| compound | space group | functional | remark | κL along a at 300 K (BTE, r2SCAN) [W/m-K] | r2SCAN lattice thermal conductivity κL in the b direction at 300 K from the phonon Boltzmann equation [W/m-K] | c-axis phonon thermal conductivity κph at T = 300 K (Boltzmann transport equation, r²SCAN meta-GGA) [W/m-K] | average lattice thermal conductivity κL at 300 K without isotope scattering (Boltzmann transport equation, r2SCAN) [W/m-K] | κL along the highest-κ direction at 300 K (r2SCAN, BTE) [W/m-K] |
|---|---|---|---|---|---|---|---|---|
| In4SnSb2Se | I-42m | r2SCAN+rVV10 | without scattering by electrons | 6.02 | 6.02 | 5.17 | 5.76 | 6.02 |